First-principles data

When KBr2Cl in P4/mmm is calculated with r²SCAN+rVV10, the density is 2.56 g/cm³ and the cohesive energy is 2.38 eV/atom. When Cs2InNbS4 in I-42m is calculated with r²SCAN+rVV10, the magnetic moment is 0.00 μB/atom.